Calculated properties

| Compound | Theory | Remark | Gibbs energy of reaction at 500 K and 1 bar [kJ/mol] | Gibbs energy of reaction at 700 K and 1 bar [kJ/mol] |
|---|---|---|---|---|
| gas-phase reaction AlMeCl2(OH2) → AlMeCl2 + H2O | ωB97M-V//PBE0-D3(BJ) | this method missed its lab check | 25 | -3 |
| gas-phase reaction VI4 + NH3 → VI3(NH2) + HI | ωB97M-V//PBE0-D3(BJ) | not checked against measurements | 14 | 7 |